DFT results

crystal; space group; method; result
Tl2Ge2O7; C2/m; DFT (r2SCAN); formation energy from the elements -1.3 eV per atom
Imm2 Cu2SnTe3(101) on Fm-3m Cu(111); -; r2SCAN+rVV10; "interface separation energy 1.56 J m⁻²; shortest interatomic distance across the interface 2.46 Å; ΔΦ (Cu2SnTe3 relative to Cu) -0.432 eV"
Ba2TiSnO6; Amm2; DFT (r2SCAN); "calculated density 6.55 g/cm^3; formation energy with respect to competing phases 0 meV/atom; E_coh 5.84 eV per atom"
tetragonal CdZnTe2(100) [zincblende (110)] grown on orthorhombic Sr2Nb2O7(010); -; r2SCAN+rVV10; "interface separation energy 0.269 J m⁻²; shortest interatomic distance across the interface 2.33 Å; interface dipole 0.225 eV"